DFT results

Compound & Space group & Case & Functional & Remark & Result \\
\hline
C₇Nb₂Ta₅ & C2/m, No. 12 & N substitutional on C (site 2 of 4), with 7.14% nitrogen & DFT (PBE) & - & near-Fermi-level density of states (DOS, window half-width ≈ 0.4 eV) 0.327 states/eV per atom \\
CsCl-type CaTl & Pm-3m & - & r2SCAN+D3(BJ) & - & near-Fermi-level density of states (DOS, window half-width ≈ 0.4 eV) 0.447 states/eV per atom \\
AgCuIn₄ & I422, No. 97 & Mg substitutional on Ag, with 25% magnesium & PBE+D3 & - & near-Fermi-level density of states (DOS, window half-width ≈ 0.4 eV) 0.382 states/eV per atom \\
MoN₄Nb₂Ti & P6̄m2, No. 187 & Bi substitutional on Mo, 1-in-4 replacement & DFT (PBEsol) & - & near-Fermi-level density of states (DOS, window half-width ≈ 0.4 eV) 0.523 states/eV per atom \\
Ga₂NP & R3m, No. 160 & neutral N interstitial, 28 atoms/cell & DFT (PBEsol) & doubtful & near-Fermi-level density of states (DOS, window half-width ≈ 0.4 eV) 0.169 states/eV per atom \\
Hf2VN3 & P-3m1 & Zr substituting for Hf (site 1 of 2), 25% Zr & DFT-LDA & - & near-Fermi-level density of states (DOS, window half-width ≈ 0.4 eV) 0.517 states/eV per atom \\
Hf2ZrN2 & R-3m & Ti substituting for Zr, 25% Ti & DFT (r2SCAN) & - & near-Fermi-level density of states (DOS, window half-width ≈ 0.4 eV) 0.395 states/eV per atom \\
ordered W₀.₇₅Mo₀.₂₅Te₂ & Pm, No. 6 & Bi substitutional on Te (site 6 of 8), with 6.25% bismuth & optB86b-vdW & - & near-Fermi-level density of states (DOS, window half-width ≈ 0.4 eV) 0.325 states/eV per atom \\
KNa4Ba & P-6m2 & Hf substituting for Na (site 1 of 3), 12.5% Hf & SCAN & - & near-Fermi-level density of states (DOS, window half-width ≈ 0.4 eV) 0.914 states/eV per atom \\
ordered Hf₀.₅Ti₀.₅Te₂ & P3̄m1, No. 164 & Bi substitutional on Hf, 1-in-4 replacement & optB86b-vdW & - & near-Fermi-level density of states (DOS, window half-width ≈ 0.4 eV) 0.471 states/eV per atom \\
GeSi3C3Sn & P3m1 & neutral C vacancy (site 1 of 3), under -1.5% of biaxial strain in the (0001) plane (on the ordered crystal's own axes), 32-atom cell & DFT (PBEsol) & - & near-Fermi-level density of states (DOS, window half-width ≈ 0.4 eV) 0.143 states/eV per atom \\
Co₃GeSi₂Ti₃ & P6̄, No. 174 & - & DFT (PBE) & - & near-Fermi-level density of states (DOS, window half-width ≈ 0.4 eV) 0.733 states/eV per atom \\
NbO₈SnV₂ & Immm, No. 71 & - & r2SCAN+rVV10 & - & near-Fermi-level density of states (DOS, window half-width ≈ 0.4 eV) 0.312 states/eV per atom; DOS spin polarization near E_F 98.66 %; largest single-site spin moment (m_max) 1.438 μ_B \\
Ni3IrSi4 & Pm & - & SCAN & - & near-Fermi-level density of states (DOS, window half-width ≈ 0.4 eV) 0.266 states/eV per atom \\
ordered Sn₀.₂₅Ge₀.₇₅ & P6₃mc, No. 186 & neutral Ge-on-Sn antisite, 32 atoms/cell & TPSS & - & near-Fermi-level density of states (DOS, window half-width ≈ 0.4 eV) 0.095 states/eV per atom \\
Ag₂Co₃Cu₂Rh & P1, No. 1 & - & DFT (PBEsol) & - & near-Fermi-level density of states (DOS, window half-width ≈ 0.4 eV) 0.958 states/eV per atom; DOS spin polarization near E_F -56.30 %; largest single-site spin moment (m_max) 1.734 μ_B; alloy formation enthalpy from the Cm parent compounds Co₂AgCu and Rh₂AgCu -11.27 meV atom⁻¹ \\
Al2Cu & P-3m1 & Zn substituting for Al, 5.56% Zn & DFT-LDA & - & near-Fermi-level density of states (DOS, window half-width ≈ 0.4 eV) 0.269 states/eV per atom \\
Pd & - & - & LAK & - & near-Fermi-level density of states (DOS, window half-width ≈ 0.4 eV) 1.759 states/eV per atom \\
AlNSc₃ & Pm3̄m, No. 221 & neutral missing N atom, 40 atoms/cell & DFT (PBE) & - & near-Fermi-level density of states (DOS, window half-width ≈ 0.4 eV) 0.528 states/eV per atom \\
Au & I4/mmm & neutral Au vacancy, under +1.6% of biaxial strain in the (001) plane, 27-atom cell & revPBE+D3(BJ) & - & near-Fermi-level density of states (DOS, window half-width ≈ 0.4 eV) 0.254 states/eV per atom \\
Cd₃S₂Te & C2/m, No. 12 & - & DFT (PBEsol) & - & near-Fermi-level density of states (DOS, window half-width ≈ 0.4 eV) 0.151 states/eV per atom \\
AlCu & R-3m & neutral Al vacancy, 32-atom cell & DFT (PBE) & - & near-Fermi-level density of states (DOS, window half-width ≈ 0.4 eV) 0.367 states/eV per atom \\
C₆Nb₃Ta₂Ti & Pm, No. 6 & Cl substitutional on C (next to 1 Nb, 4 Ta and 1 Ti), with 16.7% chlorine & revPBE & - & near-Fermi-level density of states (DOS, window half-width ≈ 0.4 eV) 0.433 states/eV per atom \\
Co₂NiSi₆ & I4/mmm, No. 139 & neutral Si-on-Co antisite, 45 atoms/cell & DFT-LDA & - & near-Fermi-level density of states (DOS, window half-width ≈ 0.4 eV) 0.233 states/eV per atom \\